Sc4HfAl2 in R-3m, (0001) surface, 21.8 Å film by DFT-PBEsol → density of electronic states g(E) within roughly 0.2 eV on either side of the Fermi level 1.219 states/eV per atom
GaNi4Ta in C2/m, (100) face, 8.5 Å slab by DFT (LDA) → density of electronic states g(E) within roughly 0.2 eV on either side of the Fermi level 0.668 states/eV per atom